U2KCsO7 (space group P4/mmm)
functional: r2SCAN shifted to the HSE06 gap
refractive index at 589 nm (E ⊥ c): 2.06
real part of the refractive index for E ∥ c at 589 nm: 2.04

copper(II) hydrogen phosphate (CuHPO4) (space group R-3)
functional: r2SCAN shifted to the HSE06 gap
refractive index at 589 nm (E ⊥ c): 1.63
real part of the refractive index for E ∥ c at 589 nm: 1.66

NpMgTl2Se4 (space group P2/m)
functional: r2SCAN+rVV10 shifted to the HSE06 gap
refractive index n_b at 589 nm: 3.21
refractive index at 589 nm for light polarized at 47° to a: 3.24
n(589 nm) at 30° from c: 3.56

Sr2ZnNi2P4O16 (space group P1)
functional: r2SCAN+U shifted to the HSE06 gap
n(589 nm) at 15° from c: 1.40
refractive index at 589 nm for light polarized at 49° to a: 1.74
refractive index at 589 nm in a direction 34° from the b axis: 1.79

Fe2TlNaCl8 (space group C2/m)
functional: r2SCAN+U+rVV10 shifted to the HSE06 gap
refractive index at 589 nm nearly normal to the bc plane: 1.85
refractive index n_b at 589 nm: 1.88
n(589 nm) at 9° from c: 1.93

La2BaS4 (space group Pnma)
functional: r2SCAN+rVV10 shifted to the HSE06 gap
index of refraction along a at a wavelength of 589 nm: 2.50
refractive index n_b at 589 nm: 2.51
real part of the refractive index for E ∥ c at 589 nm: 2.50

CsUTaS6 (space group P312)
functional: r2SCAN+rVV10 shifted to the HSE06 gap
refractive index at 589 nm (E ⊥ c): 3.40
real part of the refractive index for E ∥ c at 589 nm: 2.77

MoMg3Cs2F12 (space group C2/m)
functional: r2SCAN+U shifted to the HSE06 gap
n(589 nm) at 19° from c: 1.50
refractive index n_b at 589 nm: 1.51
refractive index at 589 nm for light polarized at 53° to a: 1.52

C2H7N3O3 (space group Pna21)
functional: r2SCAN+rVV10 shifted to the HSE06 gap
index of refraction along a at a wavelength of 589 nm: 1.79
refractive index n_b at 589 nm: 1.54
real part of the refractive index for E ∥ c at 589 nm: 2.06

TiAg3Y3S8 (space group R-3m)
functional: r2SCAN shifted to the HSE06 gap
refractive index at 589 nm (E ⊥ c): 3.32
real part of the refractive index for E ∥ c at 589 nm: 3.13

CuSb2Xe2F16 (space group P2_1/c)
functional: r2SCAN+rVV10 shifted to the HSE06 gap
refractive index at 589 nm for light polarized at 5° to a: 1.42
refractive index n_b at 589 nm: 1.51
refractive index (589 nm, nearly ⊥ ab plane): 1.59

Li4Ba2SrP4 (space group Immm)
functional: r2SCAN shifted to the HSE06 gap
index of refraction along a at a wavelength of 589 nm: 3.04
refractive index n_b at 589 nm: 3.24
real part of the refractive index for E ∥ c at 589 nm: 3.02

CaV2(PO4)3 (space group C2)
functional: r2SCAN+U shifted to the HSE06 gap
refractive index at 589 nm for light polarized at 16° to a: 1.21
refractive index n_b at 589 nm: 1.41
n(589 nm) at 51° from c: 1.82

MoSc2MgO6 (space group P1)
functional: r2SCAN+U shifted to the HSE06 gap
refractive index at 589 nm in a direction 58° from the b axis: 2.14
n(589 nm) at 34° from c: 2.28
refractive index at 589 nm in a direction 33° from the b axis: 2.35

ThAlSbO6 (space group P312)
functional: r2SCAN shifted to the HSE06 gap
refractive index at 589 nm (E ⊥ c): 1.90
real part of the refractive index for E ∥ c at 589 nm: 1.89

C7H8S (space group P2_1/c)
functional: r2SCAN+rVV10 shifted to the HSE06 gap
refractive index n_b at 589 nm: 1.73
refractive index at 589 nm for light polarized at 11° to a: 1.85
n(589 nm) at 16° from c: 1.96

Zr3SiO8 (space group I-42m)
functional: r2SCAN shifted to the HSE06 gap
refractive index at 589 nm (E ⊥ c): 2.11
real part of the refractive index for E ∥ c at 589 nm: 2.05

ZnCaRbF6 (space group Imma)
functional: r2SCAN shifted to the HSE06 gap
index of refraction along a at a wavelength of 589 nm: 2.42
refractive index n_b at 589 nm: 1.46
real part of the refractive index for E ∥ c at 589 nm: 2.55

Bi2S3 (space group R-3m)
functional: r2SCAN+rVV10 shifted to the HSE06 gap
refractive index at 589 nm (E ⊥ c): 4.51
real part of the refractive index for E ∥ c at 589 nm: 4.27

C20H15N2OP (space group P-1)
functional: r2SCAN+rVV10 shifted to the HSE06 gap
refractive index at 589 nm for light polarized at 32° to a: 1.74
refractive index at 589 nm in a direction 29° from the b axis: 1.84
real part of the refractive index for E ∥ c at 589 nm: 1.97

TaS2Br2 (space group P-1)
functional: r2SCAN+rVV10 shifted to the HSE06 gap
n(589 nm) at 16° from c: 2.40
refractive index at 589 nm in a direction 56° from the b axis: 2.57
refractive index at 589 nm for light polarized at 26° to a: 2.64

VNaN2 (space group I-42d)
functional: r2SCAN shifted to the HSE06 gap
refractive index at 589 nm (E ⊥ c): 3.17
real part of the refractive index for E ∥ c at 589 nm: 3.38

MgCu2SiSe3S (space group Cm)
functional: r2SCAN shifted to the HSE06 gap
refractive index at 589 nm for light polarized at 10° to a: 2.68
refractive index n_b at 589 nm: 2.73
refractive index (589 nm, nearly ⊥ ab plane): 2.81

Ca2(BO3)(OH)·H2O (space group P1)
functional: r2SCAN shifted to the HSE06 gap
n(589 nm) at 41° from c: 1.58
refractive index at 589 nm in a direction 6° from the b axis: 1.63
refractive index at 589 nm for light polarized at 41° to a: 1.63

NiCuGe2O6 (space group C2/c)
functional: r2SCAN+U shifted to the HSE06 gap
refractive index at 589 nm for light polarized at 34° to a: 1.87
refractive index n_b at 589 nm: 1.88
n(589 nm) at 47° from c: 1.93

Tl2Co(H2P2O7)2·2H2O (space group P-1)
functional: r2SCAN+U shifted to the HSE06 gap
refractive index at 589 nm for light polarized at 38° to a: 1.64
refractive index at 589 nm in a direction 29° from the b axis: 1.64
n(589 nm) at 24° from c: 1.68

AcZrRuO6 (space group P312)
functional: r2SCAN shifted to the HSE06 gap
refractive index at 589 nm (E ⊥ c): 2.30
real part of the refractive index for E ∥ c at 589 nm: 2.24

AlGaMgTe4 (space group I-4)
functional: r2SCAN+rVV10 shifted to the HSE06 gap
refractive index at 589 nm (E ⊥ c): 2.96
real part of the refractive index for E ∥ c at 589 nm: 3.02

MoWCa2O6 (space group P2_1/c)
functional: r2SCAN+U shifted to the HSE06 gap
refractive index (589 nm, nearly ⊥ ab plane): 2.28
refractive index at 589 nm for light polarized at 43° to a: 2.39
refractive index at 589 nm in a direction 43° from the b axis: 2.86

Cd2PuLaSb2O2 (space group P4mm)
functional: r2SCAN shifted to the HSE06 gap
refractive index at 589 nm (E ⊥ c): 3.51
real part of the refractive index for E ∥ c at 589 nm: 3.49

C13H12ClCuN9S (space group Cmc2_1)
functional: r2SCAN+rVV10 shifted to the HSE06 gap
index of refraction along a at a wavelength of 589 nm: 1.87
refractive index n_b at 589 nm: 1.91
real part of the refractive index for E ∥ c at 589 nm: 1.86

Ag4MgO6 (space group R-3m)
functional: r2SCAN shifted to the HSE06 gap
refractive index at 589 nm (E ⊥ c): 2.28
real part of the refractive index for E ∥ c at 589 nm: 1.90